Calculated properties

When the reaction O-H* + O-AlMe(OiPr)* → (O)2Al(OiPr)* + CH4 (later ligand exchange; following O-H* + AlMe2(OiPr) → O-AlMe(OiPr)* + CH4; the grafted Al is bonded to one O and one OH of the surface) on Si(100)-2×1 surface with one OH and one H per dimer and all OH groups aligned on one side of the row (periodic cell with a 1.18 nm² cross section) is calculated with r2SCAN+rVV10 (remark: this method missed its lab check on barriers), the barrier height ΔE‡ is 0.79 eV and the reverse barrier, transition-state energy minus that of an intermediate is 1.31 eV.

We ran rev-vdW-DF2//r2SCAN+rVV10 on the etch step (*Ge)3GeF + H2O(g) + H2O(g) → (*Ge)3Ge(OH) + HF(g) + H2O(g) (H2O replacing F, with a second H2O as the proton's relay) on Ge(111) with one F bonded to every outermost Ge atom (lateral cell area of 1.25 nm²) (remark: r2SCAN+rVV10 missed its lab check on barriers) and found that its barrier height measured from the adsorbed state is 0.16 eV, its ETS − E_separated reactants is -0.99 eV, its reverse activation energy from the adsorbed products is 0.05 eV and its overall energy barrier, desorption included (largest energy rise from any state to any later state) is 1.27 eV.

We ran HSE06-D3(BJ)//r2SCAN+rVV10 on the reaction O-H* + Mn(EtCp)2 → O-Mn(EtCp)* + EtCpH (first ligand exchange) on hydroxylated m-HfO2(-111), OH_t = 2.3 nm⁻² and OH_br = 2.3 nm⁻² (t = terminal, br = bridging) (1.31 nm² slab cell) (remark: r2SCAN+rVV10 missed its lab check on barriers; a lower path may exist; crowded by its periodic images) and found that its ΔE‡ (from the adsorbed state) is 0.62 eV and its reverse activation energy from the adsorbed products is 0.55 eV.

When the etch step (*N)2GeF2 + HF(g) → (*N)GeF3···*NH (HF adding across the Ge-N back bond; once the site has reacted with 1 HF; Ge in place of the reacting Si atom; the site also has a dative bond to *NH2) on beta-Si3N4 (0001) surface bearing 6.0 NH2 and 6.0 NH per nm² (lateral cell area of 1.50 nm²) is calculated with ωB97M-V//r2SCAN+rVV10 (remark: r2SCAN+rVV10 missed its lab check on barriers), the barrier height measured from the adsorbed state is 0.73 eV, the ETS − E_separated reactants is -0.01 eV and the energy barrier for the back reaction is 0.53 eV.

When the reaction CBr4(g) → CBr3* + Br* (dissociative adsorption) at two atoms of one trimer (bare As and bare As) on GaAs (111)B (clean, 2x2 reconstruction) (1.66 nm² slab cell) is calculated with r2SCAN+rVV10 (remark: this method missed its lab check on barriers; a structure isn't fully relaxed; the path was followed in a higher electronic state), the ΔE‡ (from the adsorbed state) is 1.34 eV, the ETS − E(separated reactants) is 0.79 eV, the activation energy for the back reaction is 1.70 eV and the energetic span δE, max(Ej − Ei) with state j after state i is 1.34 eV.

When the etch step *NH + HF(g) → F (on 1 Al) + *NH-H (HF splitting its H-F bond) on AlN (10-10) slab with every top Al bonded to one OH and every top N to one H (lateral cell area of 0.93 nm²) is calculated with r2SCAN+rVV10 (remark: not checked against measurements; the surface is metastable, as it has a lower form), the barrier height measured from the adsorbed state is 1.81 eV, the ETS − E_separated reactants is 1.02 eV and the energy barrier for the back reaction is 0.20 eV.

When the reaction Pt(MeCp)Me3 → C9H15Pt* + H* (dissociative adsorption) on pristine Pt(111) surface (1.07 nm² slab cell) is calculated with RPBE//r2SCAN+rVV10 (remark: r2SCAN+rVV10 missed its lab check on barriers; a more strongly bound state lies off this path; its electronic state is in doubt), the ΔE‡ (from the adsorbed state) is 1.05 eV and the energetic span δE, max(Ej − Ei) with state j after state i is 1.34 eV.

We ran HSE06-D3(BJ)//r2SCAN+rVV10 with a ωB97M-V cluster correction on the etch step (*Si)GeF3 + HF(g) + H2O(g) → *SiH + GeF4(g) + H2O(g) (HF breaking the last Ge-Si back bond, with H2O as the proton's relay; once the site has reacted with 2 HF) on hydrogen-passivated Si0.5Ge0.5(100)-2×1 surface with a single H bonded to every dimer atom (Ge site, reactant r(Ge-F) = 1.73, 1.75, 1.75 Å and r(Ge-Si) = 2.39 Å, rupture of the 2.39 Å bond, A_cell = 1.22 nm²) (remark: r2SCAN+rVV10 missed its lab check on barriers; a lower path may exist; one random arrangement of the alloy) and found that its barrier height ΔE‡ above the adsorbed pre-reaction complex is 2.70 eV and its energy of the transition state with respect to the infinitely separated reactants is 1.82 eV.

When the reaction O-H* + Pt(MeCp)Me3 → O-Pt(MeCp)Me2* + CH4 (first ligand exchange) on hydroxylated α-Al2O3(0001), with 15.3 bridging OH per nm² (1.37 nm² cell) is calculated with HSE06-D3(BJ)//r2SCAN+rVV10 (remark: r2SCAN+rVV10 missed its lab check on barriers), the intrinsic activation energy (adsorbed state to transition state) is 2.27 eV, the barrier height measured from the separated reactants is 1.37 eV, the reverse activation energy relative to the adsorbed products is 2.03 eV and the overall activation energy (maximum energy increase from any state to any later state, including desorption) is 2.27 eV.

When the reaction AsH3(g) + CH3* → AsH2* + CH4(g) (exchange with a surface group; the molecule's H atom bonds to the surface group's C atom, and the rest of the molecule stays on the surface) at a surface Ga atom on otherwise bare GaP(110) surface (H on an adjacent P atom, 1.25 nm² surface cell) is calculated with r2SCAN+rVV10 (remark: not checked against measurements), the intrinsic activation energy (adsorbed state to transition state) is 1.01 eV, the barrier height measured from the separated reactants is 0.20 eV and the reverse activation energy relative to the adsorbed products is 1.34 eV.

When the etch step (*O)3SiF + HF(g) + NH3(g) → (*O)2SiF2 + *OH + NH3(g) (HF breaking the Si-O back bond, with NH3 as the proton's relay) on fluorine-covered α-cristobalite SiO2(101) at 4.9 F atoms/nm² (periodic slab with a lateral area of 1.63 nm²) is calculated with HSE06-D3(BJ)//r2SCAN+rVV10 with a CCSD(T) cluster correction (remark: r2SCAN+rVV10 missed its lab check on barriers; a higher saddle may lie on the way; the saddle covers only a later part of the step), the barrier height ΔE‡ above the adsorbed pre-reaction complex is 0.83 eV, the energy of the transition state with respect to the infinitely separated reactants is -0.07 eV and the overall activation energy (maximum energy rise from any state to any later state, desorption included) is 0.83 eV.

When the reaction H(g) + SiH2Cl* → SiH2* + HCl(g) (abstraction by a radical) at a surface C atom on (110) surface of diamond covered with hydrogen except at the reaction site (H on an adjacent C, 1.07 nm² surface cell) is calculated with ωB97M-V//r2SCAN+rVV10 (remark: r2SCAN+rVV10 missed its lab check on barriers), the ΔE‡ (from the adsorbed state) is 0.62 eV, the ETS − E(separated reactants) is 0.65 eV, the reverse activation energy from the adsorbed products is 0.68 eV and the overall activation energy, largest rise from any state to a later one, with desorption included is 0.65 eV.